Computed values

[HSEsol] ZrSiO4 (P2): theoretical direct band gap = 6.469 eV